r²SCAN+rVV10 run on Sn3Si5C6Ge2 (P3m1) (remark: doubtful: a label or description may not fit the structure that was computed) finished: longest distance from Si to its first shell of neighbours = 1.999 Å